Compound & Space group & Functional & Result \\
\hline
In4NdNi & Cmcm, #63 & r2SCAN meta-GGA & In 5p orbital occupancy per atom 2.1; In 5p-band center vs. EF (occupied states) -3.28 eV \\
BiCaIn6 & Cmmm, #65 & r2SCAN meta-GGA & smallest indium–indium separation d_min 3.00 angstrom; NN In–Bi separation 3.19 angstrom; NN Ca–In separation 3.30 angstrom \\
C24H22FeN4O2 & P-1 & HSE06 hybrid DFT & calculated E_gap 4.4 eV \\
AlAu3Cu2 & Cmmm, #65 & r2SCAN meta-GGA & cell volume per atom 15 A^3/atom \\
CaMg9Al3 & C2/m & r2SCAN meta-GGA & E_form -0.1 eV atom⁻¹ \\
C3In3Ti4W2 & C2/c, #15 & r2SCAN meta-GGA & mean atoms-in-molecules (AIM) charge on Ti 1.47 e; mean atoms-in-molecules (AIM) charge on W 0.76 e; mean atoms-in-molecules (AIM) charge on In -0.56 e; mean atoms-in-molecules (AIM) charge on C -1.90 e \\
CrGaTe3 & P21/m, #11 & r²SCAN+rVV10 & E_form -0.4 eV atom⁻¹ \\
Mg8Pd2Rh & Immm, #71 & r2SCAN meta-GGA & ε2 at 0.5 eV excluding the intraband (Drude) term 53; ε2 at 0.75 eV excluding the intraband (Drude) term 36; ε2 at 1 eV excluding the intraband (Drude) term 38; ε2 at 1.25 eV excluding the intraband (Drude) term 27; ε2 at 1.5 eV excluding the intraband (Drude) term 18; ε2 at 2 eV excluding the intraband (Drude) term 11 \\